Calculated properties

Compound, Space group, Case, Functional, Result
rhombohedral CsPbP, "R3m, #160", -, HSE06 hybrid DFT, ρ_calc 5.729 g/cm³; mean NN distance 2.976 Å; lattice parameter along the a axis 4.242 Å; length of lattice vector c 20.70 Å; mean separation ⟨d⟩ between phosphorus and its 3 closest neighbors 2.760 Å
Th2CuAgAs2O2, P-4m2, -, SevenNet-l3i5 (machine-learned potential), ΔEf -1.85 eV atom⁻¹
rhombohedral ordered AlP0.5Sb0.5, "R-3m, #166", -, r2SCAN+D4, atomic volume 19.3 Å3/atom
orthorhombic Mn2CoNi, "Cmmm, #65", -, PET-OMat-S (machine-learned potential), incompressibility 154 GPa
monoclinic Si2Ge2N4SO, "Cm, #8", "(2,2) superlattice", DFT (PBEsol), conduction-band effective mass 0.39 m₀
trigonal MgYCuP2, "P3m1, #156", -, DFT (PBEsol), atomic volume 18.4 Å3/atom
tetragonal RhIn2, "P4/mmm, #123", -, HSE06 hybrid DFT, calculated VBM–CBM gap 0.00 eV
tetragonal Nb6TlIn, "P-4m2, #115", "(2,2) superlattice", DFT (PBEsol), density of electronic states g(E) within roughly 0.4 eV on either side of the Fermi level 1.275 states/eV per atom
monoclinic Sr2CaMgCd2Sb2As2, "Cm, #8", -, MACE-MPA-0 (machine-learned potential), Debye temperature ΘD from the average sound velocity 228.4 K
RuNiAu2, P4mm, -, PET-OMat-S (machine-learned potential), stiffness matrix element C44 41.31 GPa; highest Γ-point phonon frequency of the simulation cell 244.1 cm^-1; Hill-averaged Poisson ratio 0.376; longitudinal acoustic velocity (polycrystalline average) 3.874 km s⁻¹; polycrystalline transverse sound velocity 1.727 km s⁻¹; Debye temperature ΘD from the average sound velocity 234.8 K
Zr2NbVC2N2, Pmm2, 1 + 1 superlattice, r2SCAN meta-GGA, mean separation ⟨d⟩ between vanadium and its 6 closest neighbors 2.206 Å
Mg4Ru2CuAg, P4/mmm, 2 + 2 superlattice, HSE06 hybrid DFT, density of electronic states g(E) within roughly 0.4 eV on either side of the Fermi level 0.329 states/eV per atom
monoclinic Ba2LiCuAs2, "C2/m, #12", "(1,1) superlattice", PET-MAD-S 1.6 (machine-learned potential), atomic volume 30.2 Å3/atom
orthorhombic WPtRhCo, "Ama2, #40", "(1,1) superlattice", HSE06 hybrid DFT, magnetization M 0.42 μ_B/atom
monoclinic Hf2Ta2InGa, "P2/m, #10", "(1,1) superlattice", PET-OMat-S (machine-learned potential), atomic volume 19.6 Å3/atom
rhombohedral IrPtAl2, "R-3m, #166", "(4,4) superlattice", DFT (PBEsol), density of electronic states g(E) within roughly 0.4 eV on either side of the Fermi level 0.364 states/eV per atom